{"compound": "NiAuAgIn2 intermetallic", "space_group": "P3m1", "system": "neutral interstitial B atom, relative to the pure elements, supercell of 30 atoms", "method": "LDA", "remark": "doubtful: it includes the strain energy of another functional's geometry", "defect formation energy [eV]": 0.6}
{"compound": "titanium vanadium telluride Ti3VTe6", "space_group": "R-3", "system": "neutral Ti-site vacancy (6-fold site), relative to the pure elements, supercell of 30 atoms", "method": "MACE-MPA-0 (machine-learned potential)", "defect formation energy [eV]": 1.9}
{"compound": "La2PdAgGe2", "space_group": "P-6m2", "system": "(11-20) surface, 4.4 Å film", "method": "PBEsol", "D(E) averaged from about 0.2 eV below to about 0.2 eV above EF [states/eV per atom]": 1.148}
{"compound": "hcp barium(10-10) surface", "space_group": "P63/mmc", "system": "3.8 Å thick film", "method": "MACE-MPA-0 (machine-learned potential)", "remark": "doubtful", "surface energy [J m⁻²]": 0.3}
{"compound": "ZrGeO4", "space_group": "I41/a", "system": "Mn substituting for Ge, 12.5% Mn", "method": "HSE06", "calculated largest eigenvalue gap in the neighborhood of the Fermi level [eV]": 2.997, "calculated occupied-unoccupied gap [eV]": 2.997, "M_tot per cell [μ_B]": 3, "largest atomic spin magnetic moment [μ_B]": 2.620}
{"compound": "BeZn2Te2Se", "space_group": "Cm", "method": "PET-OMAD-S+D3(BJ) (machine-learned potential)", "arithmetic mean of the Voigt and Reuss shear moduli [GPa]": 28.30, "VRH Young's modulus [GPa]": 73.49, "max. Γ phonon freq. (computed cell) [1/cm]": 493.2, "energy relative to the composition-weighted average of BeZn2Te3 and BeZn2Se3 in their P3m1 forms [meV atom⁻¹]": 30.58, "νH": 0.298, "vL (polycrystal) [km s⁻¹]": 4.183}
{"compound": "barium copper zinc oxide Ba2CuZnO4", "space_group": "P4/mmm", "method": "r2SCAN", "D(E) averaged from about 0.4 eV below to about 0.4 eV above EF [states/eV per atom]": 0.095}
{"compound": "TiSiSb(1 0 0) surface", "space_group": "P4/nmm", "system": "7.2 Å thick film", "method": "HSE06", "calculated electronic band gap [eV]": 0.0}
{"compound": "MgNiSn2 intermetallic", "space_group": "Cmmm", "system": "(1 0 0) slab, 4.6 Å thick film", "method": "r2SCAN+rVV10", "calculated electronic band gap [eV]": 0.0}
{"compound": "OsGa2 intermetallic", "space_group": "Fddd", "system": "(0 0 1) slab, 10.9 Å thick film", "method": "PBEsol", "surface energy [J m⁻²]": 2.0}
{"compound": "tin silicide Sn3Si2", "space_group": "Imma", "system": "neutral Si-site vacancy (site 2 of 2), 30 atoms/cell", "method": "PBEsol", "D(E) averaged from about 0.4 eV below to about 0.4 eV above EF [states/eV per atom]": 0.291}
{"compound": "NaO2Br(0 1 0) surface", "space_group": "P21/c", "system": "17.0 Å thick film", "method": "HSE06", "mean nearest-neighbour distance [angstrom]": 1.882, "film thickness t from the outermost nuclear positions [angstrom]": 15.29, "minimum nearest-neighbour distance [angstrom]": 1.713}